First-principles data

Task: estimate the r2SCAN+rVV10 result for (NH4)2SO4 (Pnma).
Answer: electron effective mass along [010] 0.51 mₑ, electron effective mass me* along the c direction 0.52 mₑ and electron mass parallel to the a-axis 0.53 mₑ